{"compound": "N on O's site in amorphous InGaZnO4", "system": "at an O site originally bonded to Ga at 1.89 Å, Zn at 2.02 Å, In at 2.18 Å", "method": "HSE06 (relaxed in HSE06)", "remark": "a learned potential made the glass; not checked against measurements, and a related check on crystals missed; one site in one model", "effective correlation energy U [eV]": 0.42}
{"compound": "amorphous indium zinc oxide with an atomic In:Zn ratio of 1:3", "system": "Zn atom (bonded to 4 O; 3.22 Å from the defect) at an O vacancy (charge 0; the missing O was bonded to 1 In and 3 Zn; nearest metals Zn at 1.7 Å, In at 1.9 Å, Zn at 2.1 Å, Zn at 2.4 Å and Zn at 3.2 Å)", "method": "r²SCAN", "remark": "not checked against measurements; a learned potential made the glass; it may ionize in a larger cell; with the core hole its sign may differ", "initial-state Zn 1s binding-energy shift (relative to its element's mean in the defect-free film) [eV]": -0.24, "initial-state Zn 1s binding-energy shift (relative to the same atom without the defect) [eV]": 0.14}
{"compound": "step in which adsorbed CH₃N(CH₃)CH₂C(CH₂)O and adsorbed O react to give adsorbed CH₃N(CH₃)CHC(CH₂)O and adsorbed OH on Cu(111)", "method": "harmonic transition-state theory on optB88-vdW//rev-vdW-DF2", "remark": "the same calculation in rev-vdW-DF2 missed its lab check on barriers", "log10 of the forward rate constant in s⁻¹ (200 °C, per site at unit coverages)": 7.0, "log10 of the forward rate constant in s⁻¹ (300 °C, per site at unit coverages)": 8.1, "log10 of the forward rate constant in s⁻¹ (400 °C, per site at unit coverages)": 8.9, "log10 of the backward rate constant in s⁻¹ (300 °C, per site at unit coverages)": 5.3}
{"compound": "Si-terminated hexagonal MoSi₂(101̄1) with adsorbed Mo(C₆H₆)", "method": "RPBE//rev-vdW-DF2", "remark": "the same calculation in rev-vdW-DF2 missed its lab check", "formation energy (against Mo(s), CH4(g) and H2(g)) [eV]": 6.53}
{"compound": "4H-carborundum", "space_group": "P6₃mc", "system": "N–O defect pair (Nᵢ–Oᵢ), 4H polytype, charge -1, Cs symmetry, local vibrational mode: the 3rd highest of 5", "method": "r²SCAN", "remark": "may lie within the host's longitudinal optical band", "isotope shift of the harmonic wavenumber (¹⁵N in place of ¹⁴N at the defect's N) [cm-1]": -5.0, "isotope shift of the harmonic wavenumber (¹⁸O in place of ¹⁶O at the defect's O) [cm-1]": -19.1, "isotope shift of the harmonic wavenumber (¹³C in place of ¹²C at a C 1.42 Å from the defect's N) [cm-1]": -13.1}
{"compound": "dehydrated amorphous SiO₂ with strained, exposed Si sites and 1.4 free OH/nm²", "system": "Hf atom (in C3H9HfO3; bonded to 3 O, and to 3 O of the surface) of reacted Hf(OMe)4 (split into C3H9HfO3 (on O and Si) and CH3O (on Si)), surface coverage 0.69 nm⁻²", "method": "r2SCAN ΔSCF on r2SCAN+rVV10 geometries", "remark": "its lab check passed, but had no case like this; one small patch, and a learned potential made the glass; the surface is metastable, as it has a lower form; its calibration, in a metal, may not carry over; other products may be lower; less sure for a transition metal in a compound", "core-level Hf 4f7/2 binding energy (from the vacuum level of the adsorbate-free surface, calibrated to one measured line) [eV]": 21.81}
{"compound": "Si(111), with one H on each top Si atom, after replacing 7.8 H per nm² by F", "system": "reaction H(surface) + 1/2 F2(g) → F(surface) + 1/2 H2(g), 1.15 nm² cell", "method": "rev-vdW-DF2//r2SCAN+rVV10", "remark": "r2SCAN+rVV10 missed its lab check on metals", "mean reaction energy (from zero up to this coverage) [eV]": -3.64}
{"compound": "O₂Si≡Si• centre near the SiO₂/Si(110) interface", "system": "1.4 Å into the amorphous SiO2 from interface 1, total charge 0, reaction: Si• + NH3 → Si-NH2 + H", "method": "r²SCAN", "remark": "one path at one site in one model; the released atom ends up bonded, not free; an end point may not be fully relaxed; more than one step, with one saddle converged; the path dips below its end; only H's modes are counted; not checked against measurements", "zero-point correction to the forward barrier (with hydrogen) [eV]": -0.036, "zero-point correction to the forward barrier (with deuterium) [eV]": -0.025, "zero-point correction to the reverse barrier (with hydrogen) [eV]": 0.131, "zero-point correction to the reverse barrier (with deuterium) [eV]": 0.092, "zero-point correction to the reaction energy (with hydrogen) [eV]": -0.166, "zero-point correction to the reaction energy (with deuterium) [eV]": -0.118}
{"compound": "amorphous indium gallium oxide with an atomic In:Ga ratio of 1:2", "system": "O atom (bonded to 3 In and 1 Ga at 2.10 to 2.23 Å), melt-quench model no. 1, without defects", "method": "LAK on r2SCAN geometries", "remark": "such values missed their lab check; a learned potential made the glass", "quadrupole coupling C_Q of ¹⁷O [MHz]": -1.59}
{"compound": "Mg:ZrO₂ in the antipolar Pbca phase, 3.12 cation% Mg, with compensating V_O on 1.56% of O sites", "system": "in-plane lattice fixed to the polar phase's (001) plane at -3% biaxial strain, most stable orientation of this phase, one Zr₃₁MgO₆₃ special quasirandom structure", "method": "GGA-PBEsol", "remark": "not checked against measurements", "energy relative to the polar Pca21 film [meV per formula unit]": -76.9}
{"compound": "single O atom inserted into amorphous WSi₂", "system": "averaged over structural models, excluding tunneling", "method": "r2SCAN + harmonic transition-state theory", "remark": "not checked against measurements; the glass itself settled at a site, which makes this unsure; for H in metallic glasses such barriers are mostly above the measured ones; a learned potential made the glass; may be off by several orders of magnitude", "log10 of the diffusivity in m²/s (25 °C)": -48.5, "log10 of the diffusivity in m²/s (100 °C)": -40.1, "log10 of the diffusivity in m²/s (400 °C)": -25.2}
{"compound": "an O vacancy with added F near the interface of amorphous Al2O3 on amorphous In3GaZn2O8", "system": "1.3 Å into the amorphous In3GaZn2O8 from interface 1", "method": "HSE", "remark": "one site in one model; a nearby site is lower; a lower state of another sort isn't counted; a lower structure may be missing; not checked against measurements", "binding energy (positive if bound) relative to interstitial F 5.9 Å into the amorphous In3GaZn2O8 (Fermi level at the VBM of amorphous In3GaZn2O8) [eV]": 1.34, "binding energy (positive if bound) relative to interstitial F 5.9 Å into the amorphous In3GaZn2O8 (Fermi level at mid-gap of amorphous In3GaZn2O8) [eV]": 1.34, "binding energy (positive if bound) relative to interstitial F 5.9 Å into the amorphous In3GaZn2O8 (Fermi level at the CBM of amorphous In3GaZn2O8) [eV]": 1.34}
{"compound": "HfCp2Cl2 adsorbed on hydroxylated monoclinic ZrO2(-111), with 4.5 bridging OH per nm²", "system": "coverage 0.75 per nm², reacted: split into HfC10H10Cl (on O) and Cl (on Zr), 1 Hf-Cl bond opened", "method": "HSE06-D3//r2SCAN+rVV10", "remark": "not checked against measurements; other products may be lower", "reactive adsorption energy from the gas (negative if exothermic) [eV]": -2.23}
{"compound": "a-TiO₂", "system": "reaction Ti-O + H2O → Ti-OH + H-O of one molecule with one Ti-O bond, lowest of all such bonds tested", "method": "rev-vdW-DF2 on r2SCAN+rVV10 geometries", "remark": "barely checked against measurements; a learned potential made the glass; probably about 0.2 eV too low, to judge by coupled cluster on molecules; the search is unsure in glasses with a metal; the attacked bond doesn't fully break", "transition-state energy (relative to the free gas and the empty glass) [eV]": -0.25}
{"compound": "amorphous mixed oxide of indium, gallium and zinc in the atomic proportions 4:2:3", "system": "O atom (bonded to 2 In and 1 Ga at 1.86 to 2.18 Å), melt-quench model no. 5, without defects", "method": "HSE06 on r2SCAN geometries", "remark": "such values missed their lab check; a learned potential made the glass; the sign means little, as η is near 1", "quadrupole coupling C_Q of ¹⁷O [MHz]": 2.46}
{"compound": "amorphous HfO₂ surface with an OH density of 6.7 nm⁻²", "system": "reaction [C4H10O3P]H* + Hf(NEtMe)4 → [C4H10O3P]Hf(NEtMe)3* + HNEtMe (Hf(NEtMe)4 = tetrakis(ethylmethylamido)hafnium) at a full inhibitor layer of butylphosphonic acid (bound by BuPO3H2 + OH* → PC4H10O3* + H2O; 3.3 per nm²), surface cell area 1.19 nm², p = 10 Pa", "method": "transition-state theory on ωB97M-V//r2SCAN+rVV10", "remark": "not checked against measurements; from a constrained structure, not a true saddle; one patch of a glass that a learned potential made; with estimated vibrations", "log10 of the net rate per site in s⁻¹, ignoring competing reactions (150 °C)": -3.6, "log10 of the net rate per site in s⁻¹, ignoring competing reactions (250 °C)": -4.3, "log10 of the net rate per site in s⁻¹, ignoring competing reactions (350 °C)": -4.7}
{"compound": "adsorbed SiI₂N(C(CH₃)(NCH₃))(CH₃) on the Co/Si-terminated (100) surface of CoSi", "method": "RPBE//rev-vdW-DF2", "remark": "the same calculation in rev-vdW-DF2 missed its lab check", "formation energy (against CH4(g), NH3(g), SiH4(g), HI(g) and H2(g)) [eV]": 3.10}
{"compound": "HfO₂ in the antipolar Pbca structure, dual-substituted on the cation sublattice with 12.5% La and 12.5% Ta", "system": "zero pressure, one Hf₂₄La₄Ta₄O₆₄ SQS", "method": "r2SCAN+rVV10", "remark": "not checked against measurements", "shortest edge of the pseudocubic cell [Å]": 5.064, "middle edge of the pseudocubic cell [Å]": 5.117, "longest edge of the pseudocubic cell [Å]": 5.262}
{"compound": "two-atom system of uncharged Ne and V in free space", "system": "spin-polarized (unrestricted), lowest state found", "method": "scalar-relativistic r2SCAN", "expectation value of S² (2.6 Å apart)": 8.75}
{"compound": "clean (101̄0)-oriented AlN surface", "system": "surface N atom (bonded to H and 3 Al; 0.1 Å above the adsorbate-free surface's top heavy atom) beside reacted acetylacetone (enol) (split into C5H7O2 (on Al and N) and H (on N)), surface coverage 1.08 nm⁻²", "method": "r2SCAN ΔSCF on r2SCAN+rVV10 geometries", "remark": "its lab check passed, but had no case like this; other products may be lower", "core-level N 1s binding energy (from the vacuum level of the adsorbate-free surface, calibrated to one measured line) [eV]": 402.33, "core-level N 1s binding-energy shift (relative to the substrate's own line) [eV]": 1.22, "initial-state part of the N 1s shift (relative to the substrate's own line) [eV]": 0.51, "final-state (screening) part of the N 1s shift (relative to the substrate's own line) [eV]": 0.71}
{"compound": "TaF₂⁺ + H dissociation pathway of isolated TaHF₂⁺", "method": "ωB97M-V//ωB97X-D3(BJ)", "remark": "not checked against measurements", "dissociation energy at 0 K [eV]": 3.12}
{"compound": "H-covered Si(001)-2×1, with one P atom in the nearest like top site that isn't bonded to the site", "system": "reaction H* + H* → H2(g) (recombinative desorption) at neighbouring atoms of two dimers in one row (Si-H and Si-H), no H on P, 2.36 nm² cell", "method": "RPBE//r2SCAN+rVV10", "remark": "r2SCAN+rVV10 missed its lab check on barriers", "activation barrier [eV]": 2.14, "reverse barrier (from the adsorbed products) [eV]": 0.03, "overall barrier (largest rise from any state to a later one, desorption included) [eV]": 2.14}
{"compound": "fourth transition state in the aqueous cleavage of the Hf-O bond of HfF3-OSi(OH)3 (a cluster model of a silicate of Hf) by HF", "system": "3 further explicit waters, etchant at 1 mol/L, a path on which the metal first binds the new group; at this point: Hf-O breaks", "method": "B3LYP-D4/C-PCM", "Hf-O distance (bond to the leaving group) [Å]": 2.810, "magnitude of the imaginary frequency [cm-1]": 108}
{"compound": "Mn at the (10-13)[1-210] symmetric tilt grain boundary in hcp Ru", "system": "substituting for Ru, 2.25 solute atoms per nm²", "method": "r2SCAN + Landauer transport", "remark": "this method missed its lab check on pure metals' clean boundaries; the functionals differ widely on the added resistance; what a magnetic solute adds depends strongly on the functional; may not be converged", "specific resistance of one spin channel alone (spin up) [fΩ m²]": 0.759, "specific resistance of one spin channel alone (spin down) [fΩ m²]": 0.827}